Simulation summary

the aqueous species VO(H3SiO4)(OH)(H2O)3⁺ (distorted octahedral, singlet, ligand bound by 1 O, protonated at O ×3; ligand, in any protonation state: silicate) was studied in ωB97M-V/SMD//B3LYP-D4 with no outer waters, where its V–O(ligand) Wiberg bond index equals 0.87, its V–oxo Wiberg bond index equals 2.15, its Wiberg bond index (WBI) between V and the hydroxo ligand equals 1.03, its V–Ow Wiberg bond index (min) equals 0.14 and its max Wiberg BO for V–aqua bonds equals 0.30.